{"formula": "ordered W₀.₄Mo₀.₆S₀.₈Se₁.₂", "sg": "Cm", "case": "freestanding sheet, 1L", "xc": "HSE06+D3(BJ)", "calculated band gap [eV]": 2.0}
{"formula": "TiVSn₂S₈", "sg": "P2/m", "case": "freestanding sheet, 1L", "xc": "HSE06+D3(BJ)", "remark": "doubtful", "calculated band gap [eV]": 0.9}